{"formula": "(101) α-cristobalite SiO₂ bearing 4.9 CH₃ groups bonded to Si per nm²", "case": "etch step (*O)3Si(CH3) + HF(g) + HF(g) → (*O)2SiF(CH3) + *OH + HF(g) (HF breaking the Si-O back bond, with a second HF as the proton's relay), 1.63 nm² cell", "xc": "HSE06-D3(BJ)//r²SCAN+rVV10", "remark": "r2SCAN+rVV10 missed its lab check on barriers; a higher saddle may lie on the way; the saddle covers only a later part of the step; the saddle covers only part of the step", "energy barrier for the back reaction from the adsorbed product complex [eV]": 0.10}
{"formula": "β-Ga₂O₃", "sg": "C2/m, no. 12", "case": "Zn-for-Ga substitution, tetrahedral Ga site, charge -1", "xc": "HSE06 (partly with r²SCAN force constants) + T-matrix", "remark": "not checked against measurements; the defect's scattering is probably a little low; a charged defect's resonance can depend on the cell's size", "first (lowest) phonon-scattering resonance frequency, from phase shifts, whether sharp or broad [THz]": 6.1}
{"formula": "cubic HfN", "sg": "Fm3̄m, no. 225", "case": "Ge-for-N substitution, rich limits set by the pure elements or spontaneous vacancies, ignoring other compounds", "xc": "PBEsol on r²SCAN geometries", "remark": "not checked against measurements", "Ge impurity formation energy in the Hf-rich limit, referenced to bulk Ge [eV]": 2.95, "Ge impurity formation energy in the N-rich limit, referenced to bulk Ge [eV]": 4.85}
{"formula": "the aqueous oxidation of the Ge-Si bond of Ge(OH)F2-SiH3 (a cluster model of SiGe) by H2O2", "case": "3 further explicit waters, etchant at 1 mol/L, multistep oxidation", "xc": "ωB97M-V/SMD//B3LYP-D4", "remark": "this method missed its lab check; no saddle was found, so a constrained structure stands in for it", "electronic energy of the first transition state relative to the separated reactants (Si-O forms, Ge-Si breaks and H transfer) [kJ/mol]": -10.2}